Computed values

Crystal; System; Functional; Remark; Change in adsorbate binding energy from the clean surface (positive = weakened, negative = strengthened) [eV]
MoCl5 adsorbed on CO-precovered Mo(321) with 7.2 CO per nm²; 1.11 nm² cell; rev-vdW-DF2; "this method missed its lab check on clean surfaces; the layer rearranges into a higher form than its reference, and a lower one may exist; it may split as it lands; an adsorbed state may be short-lived"; 2.60